{"compound": "trigonal tin hafnium germanide SnHfGe₂", "space_group": "P3m1", "method": "AM05", "remark": "doubtful: it includes the strain energy of another functional's geometry", "heat of formation [eV atom⁻¹]": 0.28}
{"compound": "tetragonal TiGe₂ (titanium digermanide)", "space_group": "I4/mmm", "method": "PBEsol", "remark": "without LO-TO splitting", "highest optical phonon frequency at Γ [cm^-1]": 201}
{"compound": "orthorhombic Li₅NaBr₂I₄", "space_group": "Cmmm", "method": "r2SCAN+D3(BJ)", "CBM effective mass [mₑ]": 0.33}
{"compound": "P2Te2SeS", "space_group": "P-1", "method": "rev-vdW-DF2", "hole eff. mass (directional harmonic avg.) [mₑ]": 0.364, "G_Hill [GPa]": 12.08, "Young's modulus (Voigt–Reuss–Hill average) [GPa]": 29.44, "isotropic Poisson ratio (VRH)": 0.219, "longitudinal acoustic velocity (polycrystalline average) [km s⁻¹]": 2.760}